Formula, Symmetry, Case, Theory, Remark, Result
La2O2(CO3), C2/c, electrons, HSE06+SOC, -, S at carrier concentration 1e+18 cm⁻³ and T = 300 K -576 uV/K; S at carrier concentration 1e+19 cm⁻³ and T = 300 K -379 uV/K; S at carrier concentration 1e+20 cm⁻³ and T = 300 K -193 uV/K; S at carrier concentration 1e+21 cm⁻³ and T = 300 K -56 uV/K
AuKS, Cmcm, p-type carriers, HSE06+SOC, -, S at carrier concentration 1e+18 cm⁻³ and T = 300 K 532 uV/K; S at carrier concentration 1e+19 cm⁻³ and T = 300 K 337 uV/K; S at carrier concentration 1e+20 cm⁻³ and T = 300 K 171 uV/K; S at carrier concentration 1e+21 cm⁻³ and T = 300 K 84 uV/K
As7Ga8Sb, F-43m, electron carriers, HSE06+SOC, -, S at carrier concentration 1e+18 cm⁻³ and T = 300 K -154 uV/K; S at carrier concentration 1e+19 cm⁻³ and T = 300 K -47 uV/K
InLaO3, Imma, electron carriers, HSE06+SOC, -, S at carrier concentration 1e+18 cm⁻³ and T = 300 K -385 uV/K; S at carrier concentration 1e+19 cm⁻³ and T = 300 K -196 uV/K; S at carrier concentration 1e+20 cm⁻³ and T = 300 K -60 uV/K
orthorhombic-I O2Zr, -, electron carriers, r2SCAN+SOC, -, S at carrier concentration 1e+18 cm⁻³ and T = 300 K -595 uV/K; S at carrier concentration 1e+19 cm⁻³ and T = 300 K -398 uV/K; S at carrier concentration 1e+20 cm⁻³ and T = 300 K -210 uV/K; S at carrier concentration 1e+21 cm⁻³ and T = 300 K -85 uV/K
Ca3MgO4, Cmmm, p-type carriers, HSE06+SOC, -, S at carrier concentration 1e+18 cm⁻³ and T = 300 K 626 uV/K; S at carrier concentration 1e+19 cm⁻³ and T = 300 K 430 uV/K; S at carrier concentration 1e+20 cm⁻³ and T = 300 K 244 uV/K; S at carrier concentration 1e+21 cm⁻³ and T = 300 K 100 uV/K
Bi6GeSe10, R-3m, electrons, HSE06+SOC, -, S at carrier concentration 1e+18 cm⁻³ and T = 300 K -240 uV/K; S at carrier concentration 1e+19 cm⁻³ and T = 300 K -89 uV/K; S at carrier concentration 1e+20 cm⁻³ and T = 300 K -38 uV/K
BiO6PtSb, P-31c, p-type carriers, r2SCAN+SOC, -, S at carrier concentration 1e+18 cm⁻³ and T = 300 K 675 uV/K; S at carrier concentration 1e+19 cm⁻³ and T = 300 K 477 uV/K; S at carrier concentration 1e+20 cm⁻³ and T = 300 K 282 uV/K; S at carrier concentration 1e+21 cm⁻³ and T = 300 K 99 uV/K
Mg3Cu2Zn2P4, P-3m1, electrons, r2SCAN+SOC, "The undoped crystal's own electrons and holes change the coefficient by 10 μV/K or more up to 10²⁰ per cm³ at 300 K, up to 10²⁰ at 600 K and up to 10²⁰ at 900 K, and the second set's often at heavier doping and lower temperature too. Those values hang on the overlap, and on giving electrons and holes the same relaxation time. r2SCAN can close a real gap. HSE06 gives these bands a gap of 0.13 eV", S at carrier concentration 1e+18 cm⁻³ and T = 300 K -8 uV/K; S at carrier concentration 1e+19 cm⁻³ and T = 300 K -10 uV/K; S at carrier concentration 1e+20 cm⁻³ and T = 300 K -27 uV/K; S at carrier concentration 1e+21 cm⁻³ and T = 300 K -26 uV/K
BS2F3, C2/c, electrons, HSE06+SOC, -, S at carrier concentration 1e+18 cm⁻³ and T = 300 K -695 uV/K; S at carrier concentration 1e+19 cm⁻³ and T = 300 K -497 uV/K; S at carrier concentration 1e+20 cm⁻³ and T = 300 K -300 uV/K; S at carrier concentration 1e+21 cm⁻³ and T = 300 K -116 uV/K
Ca2GeO4, Fddd, holes, HSE06+SOC, -, S at carrier concentration 1e+18 cm⁻³ and T = 300 K 649 uV/K; S at carrier concentration 1e+19 cm⁻³ and T = 300 K 452 uV/K; S at carrier concentration 1e+20 cm⁻³ and T = 300 K 262 uV/K; S at carrier concentration 1e+21 cm⁻³ and T = 300 K 120 uV/K
MoS6W2, P3m1, p-type carriers, r2SCAN+SOC, "The undoped crystal's own electrons and holes change the coefficient by 10 μV/K or more up to 10¹⁸ per cm³ at 900 K, and the second set's often at heavier doping and lower temperature too. Those values hang on the gap, and on giving electrons and holes the same relaxation time. r2SCAN usually makes a gap too narrow. HSE06 gives these bands a gap of 1.35 eV", S at carrier concentration 1e+18 cm⁻³ and T = 300 K 463 uV/K; S at carrier concentration 1e+19 cm⁻³ and T = 300 K 267 uV/K; S at carrier concentration 1e+20 cm⁻³ and T = 300 K 94 uV/K; S at carrier concentration 1e+21 cm⁻³ and T = 300 K 36 uV/K